| formula | symmetry | system | functional | remark | result |
|---|---|---|---|---|---|
| TbCuGe | P63mc | - | r2SCAN | - | formation energy per atom -0.78 eV/atom |
| Pd2Se3 | #167 | - | r2SCAN | - | energy width ΔE of the hyperbolic window 0.00 eV; absorptive part ε2 of the interband dielectric function averaged from 800 to 2500 nm 41 |
| Mn2Pd8Te | #12 | - | r2SCAN | - | 3d-projected electron count per Mn site in the occupied bands 5.4; Mn 3d-band center vs. EF (occupied states) -3.18 eV; 4d-projected electron count per Pd site in the occupied bands 9.4; Pd 4d-band center vs. EF (occupied states) -2.76 eV; 5s-projected electron count per Te site in the occupied bands 1.7; Te 5s-band center vs. EF (occupied states) -12.51 eV |
| Sr2O(CN2) | #166 | - | r2SCAN | - | Sr-site Vzz 3.06 ×10²¹ V/m²; EFG asymmetry parameter η at the Sr site 0.00; magnitude of e²qQ/h at the Sr site 22.6 MHz; highest pure quadrupole resonance frequency of strontium 3.76 MHz; C-site Vzz -4.14 ×10²¹ V/m²; EFG asymmetry parameter η at the C site 0.00 |
| NiVTe2 | #53 | - | r2SCAN+rVV10 | - | 5p-projected electron count per Te site in the occupied bands 4.3; Te 5p-band center vs. EF (occupied states) -3.56 eV |
| V3CrC | #12 | - | r2SCAN | - | calculated energy gap 0.00 eV |
| WCoNi4 | #12 | - | r2SCAN | - | Co-site μ_spin magnitude (incl. SOC) 1.92 μ_B; net spin magnetisation including spin-orbit coupling 3.07 μB per formula unit |
| Zr5AgSn3 | #193 | Mössbauer signal from 119Sn nuclei | r2SCAN | - | isomeric shift of Sn referred to CaSnO3 or SnO2 1.68 mm/s; Sn quadrupole splitting -0.50 mm/s; Sn-site Vzz 5.51 ×10²¹ V/m²; EFG asymmetry parameter η at the Sn site 0.78 |
| Pa2PoO7 | #166 | - | r2SCAN | - | me* in the ab plane 8.7 m_e; conduction-band effective mass along c 28 m_e |
| HfPd6Bi | #123 | - | r2SCAN | - | G 58.7 GPa; Young modulus 157 GPa; negative ratio of transverse to axial strain 0.34; crystallographic density Dx 12.9 g/cm^3; bulk modulus 159 GPa; universal anisotropic index 0.17 |
| NbCu2Zn | #123 | - | r2SCAN | - | unscreened Drude plasma energy 7.31 eV; minimum unscreened plasma energy over polarizations 5.36 eV; lowest bulk plasmon energy 14.27 eV; localised surface plasmon Q factor (−ε1/ε2) for 633 nm light 0.48; solar absorptance of an opaque sample 32 %; T_lum (film thickness 10 nm) 33 % |
| Zr3PtAl3Si2 | #189 | - | r2SCAN | - | product of resistivity and electron mean free path along the least favourable axis 23.3 ×10⁻¹⁶ Ω m²; charge-current spin polarization Pj -5 % |
| W4Al11 | #2 | - | r2SCAN | - | interband contribution to ε2 at 3 eV 18; interband contribution to ε2 at 5 eV 18 |
| Ca4YIn5 | #123 | - | r2SCAN | - | 4d-projected electron count per Y site in the occupied bands 2.1; Y 4d-band center vs. EF (occupied states) -2.00 eV; 5s-projected electron count per In site in the occupied bands 1.5; In 5s-band center vs. EF (occupied states) -5.41 eV; 5p-projected electron count per In site in the occupied bands 2.6; In 5p-band center vs. EF (occupied states) -1.71 eV |
| ordered Rb0.25Na0.5Li0.25H | #63 | - | r2SCAN shifted to the HSE06 gap | - | direct absorption edge (α = 1 μm⁻¹) 4.86 eV; calculated optical absorption onset relative to Eg 0.15 eV; direct absorption edge (α = 10 μm⁻¹) 5.39 eV; 589 nm absorption coefficient due to k-conserving transitions 0.00 per μm; ideal solar cell efficiency η (thickness L = 0.5 μm, direct absorption) 0.0 % |
| Magnéli phase Ti9O17 | - | - | r2SCAN+U | - | Pugh's ratio B/G 2.09; longitudinal speed of sound 8.91 km s⁻¹; shear wave velocity 4.82 km s⁻¹; mean sound speed 5.38 km s⁻¹; θD 729 K; minimum lattice thermal conductivity 2.1 W/(m·K) |
| Bi2Pd3RhO8 | #2 | - | r2SCAN | metallic, and in good metals electrons carry most of the heat | Pugh's ratio B/G 1.93; longitudinal speed of sound 4.60 km s⁻¹; shear wave velocity 2.55 km s⁻¹; mean sound speed 2.84 km s⁻¹; θD 363 K; minimum lattice thermal conductivity 0.99 W/(m·K) |
| Ga2GeO5 | Cmcm | - | r2SCAN | - | effective mass of electrons 0.29 m_e |
| NbNi2B2 | #139 | - | r2SCAN | - | volume 9.7 Å^3/atom |
| orthorhombic NaNH2 | - | - | r2SCAN | - | Na-site Vzz -1.07 ×10²¹ V/m²; EFG asymmetry parameter η at the Na site 0.50; magnitude of e²qQ/h at the Na site 2.70 MHz; highest pure quadrupole resonance frequency of sodium 1.40 MHz; N-site Vzz -7.40 ×10²¹ V/m²; EFG asymmetry parameter η at the N site 0.83 |
| HgV2O6 | #61 | - | r2SCAN shifted to the HSE06 gap | - | RI (long-wavelength limit) 2.44; clamped-ion dielectric permittivity ε(∞) 5.94; optical constant n at 589 nm 2.57; long-wavelength Δn 0.256; birefringence Δn at 589 nm 0.314; reciprocal dispersive power 14 |
| BaCd2Ge2 | #139 | - | r2SCAN | - | plasma frequency 3.12 eV; root-mean-square Fermi velocity 7.19 ×10⁵ m/s; ρ·λ 39.1 ×10⁻¹⁶ Ω m²; ωp,min 2.76 eV; maximum plasma frequency 3.29 eV; ρλ along the most favorable axis 36.9 ×10⁻¹⁶ Ω m² |
| Ti4RhBi2 | #140 | - | r2SCAN | - | ⟨q_Bader⟩(Ti) 1.12 e; ⟨q_Bader⟩(Rh) -1.97 e; ⟨q_Bader⟩(Bi) -1.25 e |
| TaSbO4 | P-1 | - | r2SCAN shifted to the HSE06 gap | - | principal refractive index at 589 nm (22° from b) 2.24; index of refraction at 589 nm for light polarized 31° from the c-axis 2.31; refractive index at 589 nm for light polarized at 32° to a 2.37 |